DFT results

Formula; System; Method; Remark; Result
PCl3 on the TiN(111) surface passivated by a complete layer of NH where the next N layer would be; intact molecule, surface coverage 1.08 nm^-2; r2SCAN+rVV10; "not checked against measurements; an idealized termination"; E_ad (negative values indicate attraction to the surface) -0.42 eV
butanal adsorbed on Ru(0001), with a quarter layer of O in hcp hollows (2×2); coverage 0.99 per nm², intact; vdW-DF2; not checked against measurements; E_ad (negative values indicate attraction to the surface) -0.37 eV
cyclo-C(CH2CH3)CH2CH2CH2CH2CH adsorption structure on Mo(110); -; optB88-vdW//rev-vdW-DF2; the same calculation in rev-vdW-DF2 missed its lab check; "adsorption energy, with more negative values meaning stronger binding -1.52 eV; formation energy referenced to gas-phase CH4 and H2 4.80 eV"
BuSH adsorbed on diamond(100)-(2×1), with one H on each dimer atom; intact molecule, surface coverage 0.99 nm^-2; ωB97M-V//r2SCAN+rVV10; not checked against measurements; E_ad (negative values indicate attraction to the surface) -0.56 eV
ZrCp2Cl2 adsorbed on α-cristobalite SiO2(101) with 4.9 single silanols per nm²; coverage 0.61 per nm², intact; rev-vdW-DF2//r2SCAN+rVV10; the same calculation in r2SCAN+rVV10 missed its lab check; E_ad (negative values indicate attraction to the surface) -0.80 eV
EtNH2 adsorbed on hydroxylated monoclinic HfO2(-111), with 2.3 terminal OH and 2.3 bridging OH per nm²; intact molecule, surface coverage 0.76 nm^-2; rev-vdW-DF2//r2SCAN+rVV10; not checked against measurements; E_ad (negative values indicate attraction to the surface) -1.47 eV
CH3OH adsorbed on Al/Rh-terminated RhAl(110); -; optB88-vdW//rev-vdW-DF2; the same calculation in rev-vdW-DF2 missed its lab check; "adsorption energy, with more negative values meaning stronger binding -0.75 eV; E_f [CH4(g)/H2O(g)/H2(g) reference] 0.40 eV"
Cl* on Ir(111); -; r2SCAN+rVV10//rev-vdW-DF2; the same calculation in rev-vdW-DF2 missed its lab check; "adsorption energy, with more negative values meaning stronger binding -3.40 eV; formation energy referenced to gas-phase HCl and H2 -1.13 eV"
N2H4 on a hydroxylated hexagonal La2O3(0001) slab with 10.0 surface OH per nm²; intact molecule, surface coverage 0.83 nm^-2; r2SCAN+rVV10; "not checked against measurements; distant slab atoms move, so it may depend on the cell's size; one of several forms of this termination; the surface is metastable, as it has a lower form; a bond of the surface opens"; E_ad (negative values indicate attraction to the surface) -1.01 eV
thiophene adsorbed on amorphous Si3N4 with 4.3 NH2 and 4.3 NH per nm²; coverage 0.86 per nm², intact; r2SCAN+rVV10; "not checked against measurements; one small patch, and a learned potential made the glass; the surface is metastable, as it has a lower form"; E_ad (negative values indicate attraction to the surface) -0.55 eV
RuCp2 adsorbed on Si0.5Ge0.5(100), with OH on each dimer's Si and H on its Ge, on alternate sides of the row; intact molecule, surface coverage 0.82 nm^-2; ωB97M-V//r2SCAN+rVV10; "not checked against measurements; one random arrangement of the alloy"; E_ad (negative values indicate attraction to the surface) -0.89 eV
Al(N(CH3)2)F2 adspecies on the Al-terminated (110) surface of Al3Ta; -; optB88-vdW//rev-vdW-DF2; the same calculation in rev-vdW-DF2 missed its lab check; "adsorption energy, with more negative values meaning stronger binding -2.77 eV; formation energy with Al(s), CH4(g), NH3(g), HF(g) and H2(g) as reference species -4.10 eV"
Al(CH3)BrCl adsorbed at the Al-terminated γ-TiAl(110) surface; -; RPBE//rev-vdW-DF2; the same calculation in rev-vdW-DF2 missed its lab check; "adsorption energy, with more negative values meaning stronger binding -0.97 eV; formation energy with Al(s), HBr(g), CH4(g), HCl(g) and H2(g) as reference species -2.39 eV"
adsorbed CO2 on 4H-SiC(0001):H with every surface Si site bearing one H; intact molecule, surface coverage 1.02 nm^-2; rev-vdW-DF2//r2SCAN+rVV10; not checked against measurements; E_ad (negative values indicate attraction to the surface) -0.12 eV
CH3CCH adsorbed on Si-terminated NbSi2(10-12); -; rev-vdW-DF2; this method missed its lab check; "adsorption energy, with more negative values meaning stronger binding -2.55 eV; formation energy referenced to gas-phase CH4 and H2 2.28 eV"
Ni(acac)2 adsorbed on Al/Ni-terminated NiAl(110) precovered with 7.3 CH3 per nm²; 1.64 nm² cell, acac: acetylacetonate; optB88-vdW//rev-vdW-DF2; the same calculation in rev-vdW-DF2 missed its lab check on clean surfaces; adsorption energy, with more negative values meaning stronger binding -1.13 eV
EtOH adsorbed on GaN(0001), with NH2 on three in four of the top Ga atoms and NH3 on the rest; coverage 0.95 per nm², intact; r2SCAN+rVV10; "not checked against measurements; the slab has an unscreened polarization field"; E_ad (negative values indicate attraction to the surface) -0.48 eV
AlH(CH3)2 adsorbed on the Cu-precovered Al-terminated θ-CuAl2(001) surface (21.9 Cu atoms/nm²); supercell area of 1.46 nm²; rev-vdW-DF2; "this method missed its lab check on clean surfaces; the surface itself rearranges; the layer rearranges into a lower form than its reference; it may split as it lands; the layer has a lower arrangement that the search missed; the layer is metastable"; "adsorption energy, with more negative values meaning stronger binding -2.38 eV; shift in adsorption energy vs. the clean surface (positive if weaker) -0.85 eV"
SF6 adsorption complex on hydroxylated wz-ZnO(10-10) (3.0 terminal OH/nm², 3.0 bridging OH/nm², 3.0 H2O/nm²); intact molecule, surface coverage 0.75 nm^-2; HSE06-D3//r2SCAN+rVV10; not checked against measurements; E_ad (negative values indicate attraction to the surface) -0.27 eV
hydroxylated rutile SnO2(110) with 4.7 terminal OH and 4.7 bridging OH per nm², with NH3 adsorbed; intact molecule, surface coverage 0.78 nm^-2; RPA+rSE@PBEsol//r2SCAN+rVV10; "not checked against measurements; depends on the slab's thickness; at best metastable, as a reacted form is lower in r2SCAN+rVV10"; E_ad (negative values indicate attraction to the surface) -0.57 eV
adsorbed HF on a bare monoclinic ZrO2 (-111) surface; intact molecule, surface coverage 0.75 nm^-2; RPA@PBEsol//r2SCAN+rVV10; "not checked against measurements; at best metastable, as a reacted form is lower in r2SCAN+rVV10"; E_ad (negative values indicate attraction to the surface) -0.20 eV
acetone adsorbed on bare Rh(111); coverage 1.01 per nm², intact; vdW-DF2; the same calculation in r2SCAN+rVV10 missed its lab check; E_ad (negative values indicate attraction to the surface) -0.28 eV
Ta(NMe2)5 adsorbed on hydroxylated α-Al2O3(0001), with 15.3 bridging OH per nm²; intact molecule, surface coverage 0.73 nm^-2; RPBE-D3//r2SCAN+rVV10; not checked against measurements; E_ad (negative values indicate attraction to the surface) -0.95 eV
EtCpH adsorbed on Al-terminated RuAl(100); EtCpH: 1-ethylcyclopentadiene; optB88-vdW//rev-vdW-DF2; the same calculation in rev-vdW-DF2 missed its lab check; "adsorption energy, with more negative values meaning stronger binding -1.57 eV; formation energy referenced to gas-phase CH4 and H2 5.51 eV"